## tetragonal ScAgW2O8 (space group I-4m2), 7.5 GPa
mBJ results
calculated band gap Eg: 1.61 eV

## triclinic NaLi5Cl3Br3 (space group P1)
HSE06 results
ΔHf: -1.83 eV atom⁻¹